At the HISS level, the point defect S(Te)^{0} in trigonal ordered Hf0.6Zr0.4S1.6Te0.4 [#164] (simulation box of 45 atoms) shows a DOS near EF (about ±0.4 eV) of 0.136 states/eV per atom.

According to DFT (PBEsol), the point defect Li(Ag) in tetragonal PdAu4Ag4 [#139] (1/12 substitution) has a DOS near EF (about ±0.4 eV) of 0.252 states/eV per atom.